Simulation summary

Task: estimate the PBEsol result for the (001) surface of CoAl12 (space group Im-3, #204) (3.7 Å slab) (remark: doubtful: the k-mesh, or the interpolation on it, may be too coarse).
Answer: D(E) averaged from about 0.2 eV below to about 0.2 eV above EF 0.550 states/eV per atom

Q: What does optB88-vdW give for a 2D form of BiAsSe3 (space group R3m, #160) (layer number N = 1)?
A: The cleavage energy is 0.39 J/m2.